Calculated properties

According to rev-vdW-DF2, Rh_4 cluster on the clean α-MoO3(010) surface (lowest-energy geometry found, no chemical reaction with the support) (remark: the same calculation in r2SCAN+rVV10 missed its lab check) has a binding energy per atom against isolated adatoms (positive if bound) of 0.44 eV, an energy per atom relative to the bulk metal of 1.91 eV, a binding energy per atom against free atoms (positive if bound) of 4.20 eV and an energy to split into adsorbed clusters of 2 and 2 atoms of 0.60 eV.
According to HSE, Zn on Si's site in α-quartz SiO2 (space group P3221) (charge -1, spin 1/2, about C2 symmetry, nucleus: Si with 4 O at 1.60 to 1.61 Å, 4.1 Å from the atom with the most spin, mean of 2 alike) has a net spin on the atom (in its Voronoi cell) of 0.001 electrons.
At the HSE level, fluorine interstitial defect in a-Ga-Zn-O, Ga/Zn = 1/1 (fluoride bridging three Zn atoms when the charge is -1, Zn–F bonds 1.95 Å, 1.97 Å and 2.43 Å long, EF at the conduction band bottom, F chemical potential taken from ½F2) (remark: a learned potential made the glass; not checked against measurements; one site in one model) shows a formation energy (charge -1) of -3.74 eV.
According to PBE0-D3(BJ)//ωB97X-D3(BJ), the gas-phase dissociative ionization e⁻ + AlH2(nPr) → AlH(nPr) + H⁺ + 2 e⁻ (remark: not checked against measurements) has a thermochemical threshold energy at 0 K of 17.01 eV.
At the harmonic transition-state theory on r2SCAN+rVV10//rev-vdW-DF2 level, the reaction Al(CH3CH(CH2)CH3)2(iPr-amd)* → Al(CH3CH(CH2)CH3)2* + iPr-amd* on Al/Ni-terminated NiAl(110) (iPr-amd: N,N'-diisopropylacetamidinate) (remark: the same calculation in rev-vdW-DF2 missed its lab check on barriers; a much lower path may exist; only an estimate, as no saddle converged) shows a log10 of the forward rate constant in s⁻¹ (200 °C) of -4.0, a log10 of the forward rate constant in s⁻¹ (300 °C) of -1.4, a log10 of the forward rate constant in s⁻¹ (400 °C) of 0.5, a log10 of the backward rate constant in s⁻¹ (300 °C, per site at unit coverages) of -5.1 and a log10 of the reaction probability per collision from the gas (300 °C) of -10.4.
At the scalar-relativistic Hartree-Fock level, an isolated neutral Ga–Ir atom pair (vs. Ecm, classical scattering on the repulsive part of V(r), lowest state found) (remark: not checked against measurements) shows a momentum-transfer cross section (at 100 eV) of 4.63 Å², a momentum-transfer cross section (at 300 eV) of 2.96 Å², a momentum-transfer cross section (at 1000 eV) of 1.67 Å² and a momentum-transfer cross section (at 3000 eV) of 0.944 Å².
At the r²SCAN level, an O atom (neighbours Ga at 1.86 Å (which has 4 O), In at 2.10 Å (3 O), In at 2.19 Å (6 O); 2.96 Å from the defect) at an O vacancy holding one H (charge 0; as H on metal; the missing O was bonded to 2 In and 1 Zn; nearest metals Zn at 1.7 Å, In at 2.3 Å, In at 2.4 Å, Ga at 3.2 Å and Ga at 3.7 Å) in amorphous InGaZnO4 of low density (4.75 g/cm³) (remark: not checked against measurements; a learned potential made the glass; this form is never the stable one in HSE06) shows an isotropic ¹⁷O hyperfine coupling of -79.0 MHz, a principal ¹⁷O hyperfine value (smallest in size) of -69.5 MHz, a principal ¹⁷O hyperfine value (middle in size) of -69.8 MHz and a principal ¹⁷O hyperfine value (largest in size) of -97.8 MHz.
According to ωB97M-V without VV10//ωB97X-D3(BJ), gaseous Ga(OH)2 (name: dihydroxogallium) has a dipole moment of 3.07 D.
At the ωB97M-V//ωB97X-D3(BJ) level, the bimolecular oxidative-addition reaction between Ir(CH2CHCH2)(CO)3(g) and NH3(g) producing IrH(CH2CHCH2)(NH2)(CO)3(g) shows a Eckart tunneling factor at the highest transition state (100 °C) of 3.4, a Eckart tunneling factor at the highest transition state (200 °C) of 2, a Eckart tunneling factor at the highest transition state (300 °C) of 1.6 and a Eckart tunneling factor at the highest transition state (400 °C) of 1.4.
At the ωB97M-V//ωB97X-D3(BJ) level, gaseous InH2(OEt) (name: ethoxodihydridoindium) shows a In 5p share of the extra electron's orbital in the relaxed anion of 59 %, a In 5s share of the extra electron's orbital in the relaxed anion of 18 %, a H 1s share of the extra electron's orbital in the relaxed anion of 12 %, a O 2p share of the extra electron's orbital in the relaxed anion of 6 %, a share of the extra electron's orbital in the relaxed anion that lies outside the free atoms' occupied shells of 5 % and a root-mean-square radius of the extra electron's orbital in the relaxed anion of 2.1 Å.
According to DD-PBE0 on HSE06 geometries, a nearest-neighbor V_Si–F_C pair in 4H-SiC (4H polytype, charge -2, spin 1/2, on the hexagonal site of Si and the quasi-cubic site of C, about C1 symmetry, nucleus: F with 1 Si at 1.63 Å, part of the defect, 2.75 Å from the atom with the most spin) has an isotropic ¹⁹F hyperfine coupling a of 29.1 MHz, an axial ¹⁹F hyperfine coupling b (A∥ = a + 2b) of 12.6 MHz and a net spin on the atom (in its Voronoi cell) of 0.012 electrons.
According to HSE, wurtzite ZnO with 16.7% Na and 16.7% Al on the cation sublattice (fully relaxed, single Zn32Na8Al8O48 SQS, single domain) (remark: not checked against measurements) has a piezoelectric constant e33 of 0.94 C/m², a piezoelectric constant e31 of -0.46 C/m², a piezoelectric constant e15 of -0.37 C/m² and a piezoelectric constant e31,f of a clamped film of -0.93 C/m².